First-principles data

r2SCAN gives spinel MgIn$_2$O$_4$ in #227 a pressure derivative of the average refractive index (dn/dP) of -2.36 10⁻³ per GPa, a highest photoelastic stress coefficient of 3.5 per TPa, a highest AO figure of merit for longitudinal acoustic waves of 1.19 10⁻¹⁵ s³/kg and a highest value of the Brillouin figure n⁷p²/(ρv) of 23.0 10⁻⁹ m² s/kg.